Within r2SCAN, Ta3Zn3C (space group Fd-3m) is found to have a D<sub>calc</sub> of 12.58 g/cm³, an energy relative to the most stable decomposition products of -26 meV atom⁻¹, an E<sub>coh</sub> per atom of 5.52 eV per atom and a total DOS at the Fermi energy of 0.32 per eV per atom. Sc1 Se1 (space group P6<sub>3</sub>/mmc) was studied in r2SCAN, where its formation energy from the elements equals -1.81 eV per atom. VF2 (space group P42/mnm) was studied in r2SCAN, where its compression modulus equals 109 GPa. Ca1 H6 Ni2 Sr1 (space group Fm-3m) was studied in PBEsol, where its net magnetization equals 0.00 Bohr magnetons per atom.